| Formula | Symmetry | System | Theory | Remark | Result |
|---|---|---|---|---|---|
| Ba2CuAgNi2F12 | C2 | - | DFT (LDA) | doubtful: it includes the strain energy of another functional's geometry | mixing enthalpy with respect to C2 BaAgNiF6 and C2 BaCuNiF6 5.460 meV per atom |
| SrAuAg | P-6m2 | (11-20) surface, 11.8 Å film | DFT-PBEsol | - | surface energy 0.8 J m-2 |
| Cu2CdGeTe4 | I-42m | Ni substituting for Cu, 1 in 8 | hybrid DFT (HSE06) | doubtful | total spin moment ms of the cell 1 Bohr magnetons; maximum atom-resolved spin moment 0.914 Bohr magnetons |
| LaPt6Ge3Si | P-6m2 | neutral Ge vacancy, 33-atom cell | hybrid DFT (HSE06) | - | density of electronic states g(E) within roughly 0.4 eV on either side of the Fermi level 0.312 states/eV per atom |